DFT results

[r2SCAN+rVV10] unsupported (111) nanosheet comprising 5 cationic layers of orthorhombic Pbcn-HfO2, hkl for a 4.9 × 5.7 × 5.2 Å cell, ε_biax = +3%, bare (remark: not checked against measurements; it may have no barrier to the lower form; only metastable): specific surface energy (mean of both faces, relative to the equally strained crystal) = 1.67 J/m², energy relative to the unstrained bulk monoclinic (P21/c) phase = 723.2 meV per cation, ΔE above the lowest-energy configuration found for the same film = 75 meV per cation, abs(E_vac(top face) − E_vac(bottom face)) = 0.00 eV